Simulation summary

## zircon-type hafnium(IV) silicate, nickel incorporated on the hafnium sublattice, with the pure elements as reservoirs
HSE06 results
remark: a hybrid suits this metal reservoir poorly; not checked against measurements
formation energy at the VBM for charge state -3: 21.75 eV

## YAl3N4 (Cm), Sr on Y's site, an ordered alloy, in the growth that favours it most, with chemical potentials relative to the elements of -0.75 eV for Sr and -2.89 eV for Y
r2SCAN with HSE06 band edges results
remark: the host itself is unstable; the chemical potentials are unsure; not checked against measurements
formation energy at the VBM for charge state +1: 2.35 eV
formation energy at the VBM for charge state -1: 3.61 eV
ΔH_f (E_F = E_VBM + E_g/2): 1.76 eV

## rock salt lead monoselenide, magnesium interstitial, in the growth that favours it most, with chemical potentials relative to the elements of -1.61 eV for Mg
r2SCAN+rVV10 with HSE06 band edges + a hydrogenic model with r2SCAN's band mass results
remark: a lower state may be missing; not checked against measurements
formation energy at the VBM for charge state +1: 1.05 eV
formation energy at the VBM for charge state 0: 1.77 eV

## Dy2O3 (Ia-3), interstitial F, in the growth that favours it most, with chemical potentials relative to the elements of -3.54 eV for F
r2SCAN with HSE06 band edges results
remark: a lower state may be missing; the guest's 4f shell is frozen; not checked against measurements
formation energy at the VBM for charge state +1: 1.64 eV
ΔH_f (E_F = E_VBM + E_g/2): -0.11 eV

## LiNbO3-type lithium metatantalate, tin incorporated on the tantalum sublattice, with the pure elements as reservoirs
HSE06 results
remark: a hybrid suits this metal reservoir poorly; not checked against measurements
formation energy at the VBM for charge state +1: 6.07 eV

## 3C-carborundum, erbium incorporated on the carbon sublattice, with chemical potentials relative to the elements of 0 eV for Er and 0 eV for C
r2SCAN with HSE06 band edges results
remark: not converged with the cell's size; the defect may not keep this charge in a larger cell; the guest's 4f shell is frozen; not checked against measurements
formation energy at the VBM for charge state -1: 13.04 eV

## galena (lead monosulfide) (Fm-3m, no. 225), cobalt incorporated on the lead sublattice, in the growth that favours it most, with chemical potentials relative to the elements of 0 eV for Co and -0.32 eV for Pb
r2SCAN+rVV10 with HSE06 band edges results
remark: not checked against measurements
formation energy at the VBM for charge state +1: 1.45 eV
formation energy at the VBM for charge state 0: 1.10 eV
formation energy at the VBM for charge state -1: 1.85 eV
ΔH_f (E_F = E_VBM + E_g/2): 1.10 eV

## InAl₇N₈ (Cm, no. 8), palladium incorporated on the indium sublattice, an ordered alloy, with chemical potentials relative to the elements of -1.53 eV for Pd and 0 eV for In
r2SCAN with HSE06 band edges results
remark: not checked against measurements
formation energy at the VBM for charge state +2: 3.30 eV
formation energy at the VBM for charge state +1: 3.85 eV
formation energy at the VBM for charge state 0: 5.16 eV
formation energy at the VBM for charge state -1: 7.96 eV
formation energy at the VBM for charge state -2: 11.58 eV
ΔH_f (E_F = E_VBM + E_g/2): 5.16 eV

## Al₄Sb₃As (P-43m, no. 215), magnesium incorporated on the aluminum sublattice, an ordered alloy, in the growth that favours it most, with chemical potentials relative to the elements of -0.82 eV for Mg and -0.48 eV for Al
r2SCAN+rVV10 with HSE06 band edges results
remark: not checked against measurements
formation energy at the VBM for charge state 0: 1.07 eV
formation energy at the VBM for charge state -1: 1.19 eV
ΔH_f (E_F = E_VBM + E_g/2): 0.47 eV

## Al₂SbAs (P-4m2, no. 115), tin incorporated on the aluminum sublattice, an ordered alloy, in the growth that favours it most, with chemical potentials relative to the elements of -0.01 eV for Sn and -0.48 eV for Al
r2SCAN+rVV10 with HSE06 band edges results
remark: not checked against measurements
formation energy at the VBM for charge state +1: -0.25 eV
ΔH_f (E_F = E_VBM + E_g/2): 0.41 eV

## rhombohedral barium metatitanate, ruthenium interstitial, in the growth that favours it most, with chemical potentials relative to the elements of 0 eV for Ru
r2SCAN with HSE06 band edges results
remark: not converged with the cell's size; a lower state may be missing; an unsure finite-size correction; not checked against measurements
formation energy at the VBM for charge state +6: -3.40 eV

## wurtzite beryllium monoxide (P6₃mc, no. 186), rhenium incorporated on the beryllium sublattice, with the pure elements as reservoirs
HSE06 results
remark: a hybrid suits this metal reservoir poorly; not checked against measurements
formation energy at the VBM for charge state 0: 11.45 eV
formation energy at the VBM for charge state -1: 17.91 eV
formation energy at the VBM for charge state -3: 33.39 eV
formation energy at the VBM for charge state -4: 41.90 eV

## zinc-blende ZnS (F-43m), W on Zn's site, in the growth that favours it most, with chemical potentials relative to the elements of 0 eV for W and -0.61 eV for Zn
r2SCAN with HSE06 band edges results
remark: not checked against measurements
formation energy at the VBM for charge state +2: 0.16 eV
formation energy at the VBM for charge state +1: 1.74 eV
formation energy at the VBM for charge state 0: 4.09 eV
formation energy at the VBM for charge state -1: 7.73 eV
formation energy at the VBM for charge state -2: 10.94 eV
formation energy at the VBM for charge state -3: 14.97 eV

## ceria (CeO2) (Fm-3m), Ru on Ce's site, with the pure elements as reservoirs
HSE06 results
remark: a hybrid suits this metal reservoir poorly; not checked against measurements
formation energy at the VBM for charge state +4: 5.22 eV
formation energy at the VBM for charge state +3: 5.41 eV
formation energy at the VBM for charge state +2: 6.26 eV
formation energy at the VBM for charge state +1: 8.30 eV
formation energy at the VBM for charge state -1: 12.92 eV
formation energy at the VBM for charge state -2: 16.03 eV

## luzonite Ga₃AlAs₄, gold incorporated on the aluminum sublattice, an ordered alloy, in the growth that favours it most, with chemical potentials relative to the elements of 0 eV for Au and -1.17 eV for Al
r2SCAN with HSE06 band edges results
remark: a lower state may be missing; not checked against measurements
formation energy at the VBM for charge state +1: 1.77 eV

## ferroelectric LiNbO3 (R3c), interstitial Ar, in the growth that favours it most, with chemical potentials relative to the elements of 0 eV for Ar
r2SCAN with HSE06 band edges results
remark: a lower state may be missing; not checked against measurements
formation energy at the VBM for charge state +1: 3.02 eV

## MgZn3Se4 (P-43m), interstitial Ni, an ordered alloy, in the growth that favours it most, with chemical potentials relative to the elements of 0 eV for Ni
r2SCAN with HSE06 band edges results
remark: a lower state may be missing; an unsure finite-size correction; not checked against measurements
formation energy at the VBM for charge state +3: 0.58 eV

## Ga₃AlP₄ (P-43m, no. 215), calcium incorporated on the aluminum sublattice, an ordered alloy, in the growth that favours it most, with chemical potentials relative to the elements of -2.4 eV for Ca and -1.25 eV for Al
r2SCAN with HSE06 band edges results
remark: not converged with the cell's size; the defect may not keep this charge in a larger cell; not checked against measurements
formation energy at the VBM for charge state +2: 3.93 eV

## cubic aluminum monophosphide, bismuth incorporated on the phosphorus sublattice, with chemical potentials relative to the elements of 0 eV for Bi and 0 eV for P
r2SCAN with HSE06 band edges + a polaron self-interaction correction results
remark: not checked against measurements
formation energy at the VBM for charge state +1: 1.90 eV

## α-TeO2 (P41212), Ir on Te's site, in the growth that favours it most, with chemical potentials relative to the elements of -0.66 eV for Ir and -0.97 eV for Te
r2SCAN with HSE06 band edges results
remark: the defect may not keep this charge in a larger cell; not checked against measurements
formation energy at the VBM for charge state +3: 0.79 eV

## BiSbTe3 (P2/m), interstitial W, an ordered alloy, in the growth that favours it most, with chemical potentials relative to the elements of 0 eV for W
r2SCAN+rVV10 with HSE06 band edges results
remark: an unsure finite-size correction; a lower state may be missing; the defect may not keep this charge in a larger cell; not checked against measurements
formation energy at the VBM for charge state +5: 2.48 eV

## ferroelectric orthorhombic zirconium(IV) oxide, rhodium incorporated on the zirconium sublattice, in the growth that favours it most, with chemical potentials relative to the elements of -0.32 eV for Rh and -8.63 eV for Zr
r2SCAN with HSE06 band edges results
remark: an unsure finite-size correction; not checked against measurements
formation energy at the VBM for charge state -5: 20.55 eV

## Al₇BN₈ (Cm, no. 8), tantalum interstitial, an ordered alloy, in the growth that favours it most, with chemical potentials relative to the elements of -0.86 eV for Ta
r2SCAN with HSE06 band edges results
remark: a lower state may be missing; the host itself is unstable; the chemical potentials are unsure; an unsure finite-size correction; not checked against measurements
formation energy at the VBM for charge state +4: -3.97 eV

## InAl3P4 (P-43m), Mg on In's site, an ordered alloy, in the growth that favours it most, with chemical potentials relative to the elements of -1.25 eV for Mg and -0.57 eV for In
r2SCAN with HSE06 band edges results
remark: not checked against measurements
formation energy at the VBM for charge state +1: 2.38 eV
formation energy at the VBM for charge state -1: 1.75 eV
ΔH_f (E_F = E_VBM + E_g/2): 0.55 eV

## MgZnSe2 (P-4m2), In on Mg's site, an ordered alloy, in the growth that favours it most, with chemical potentials relative to the elements of 0 eV for In and -1.64 eV for Mg
r2SCAN+rVV10 with HSE06 band edges results
remark: not checked against measurements
formation energy at the VBM for charge state +1: -1.67 eV
formation energy at the VBM for charge state -1: 4.05 eV
ΔH_f (E_F = E_VBM + E_g/2): -0.20 eV

## cristobalite-like germanium(IV) selenide (I-42d, no. 122), lanthanum incorporated on the germanium sublattice, with the pure elements as reservoirs
HSE06 results
remark: a hybrid suits this metal reservoir poorly; not checked against measurements
formation energy at the VBM for charge state +1: -3.25 eV

## zinc-blende InSb (F-43m), interstitial Pd, in the growth that favours it most, with chemical potentials relative to the elements of -0.9 eV for Pd
r2SCAN+rVV10 with HSE06 band edges results
remark: an unsure finite-size correction; a lower state may be missing; the defect may not keep this charge in a larger cell; not checked against measurements
formation energy at the VBM for charge state +3: 2.24 eV
formation energy at the VBM for charge state +2: 1.55 eV
formation energy at the VBM for charge state +1: 1.41 eV

## wurtzite cadmium monosulfide (P6₃mc, no. 186), manganese interstitial, in the growth that favours it most, with chemical potentials relative to the elements of -0.76 eV for Mn
r2SCAN+rVV10 with HSE06 band edges results
remark: a lower state may be missing; not checked against measurements
formation energy at the VBM for charge state +2: -1.49 eV
formation energy at the VBM for charge state +1: 0.47 eV
ΔH_f (E_F = E_VBM + E_g/2): 0.74 eV

## Ge₄Se₃S (P-1, no. 2), erbium incorporated on the germanium sublattice, an ordered alloy, on the 2i site with 1 S + 2 Se neighbours at a mean 2.53 Å, in the growth that favours it most, with chemical potentials relative to the elements of -5.03 eV for Er and 0 eV for Ge
r2SCAN+rVV10 with HSE06 band edges results
remark: the guest's 4f shell is frozen; not checked against measurements
formation energy at the VBM for charge state +1: 0.65 eV
ΔH_f (E_F = E_VBM + E_g/2): 1.38 eV

## 2H-molybdenum(IV) selenide, iridium incorporated on the molybdenum sublattice, in the growth that favours it most, with chemical potentials relative to the elements of -0.94 eV for Ir and -1.97 eV for Mo
r2SCAN+rVV10 with HSE06 band edges results
remark: a lower state may be missing; not checked against measurements
formation energy at the VBM for charge state 0: 2.38 eV
formation energy at the VBM for charge state -1: 3.48 eV
ΔH_f (E_F = E_VBM + E_g/2): 2.38 eV

## silicon carbodiimide nitride (Si₂CN₄) (Aea2, no. 41), beryllium incorporated on the carbon sublattice, with chemical potentials relative to the elements of -2.6 eV for Be and 0 eV for C
r2SCAN with HSE06 band edges results
remark: the host itself is unstable; the chemical potentials are unsure; not converged with the cell's size; an unsure finite-size correction; not checked against measurements
formation energy at the VBM for charge state +4: 0.38 eV
formation energy at the VBM for charge state +3: 0.88 eV

## zinc blende boron monoarsenide, iodine incorporated on the arsenic sublattice, in the growth that favours it most, with chemical potentials relative to the elements of -1.06 eV for I and 0 eV for As
r2SCAN with HSE06 band edges results
remark: not converged with the cell's size; not checked against measurements
formation energy at the VBM for charge state -1: 9.55 eV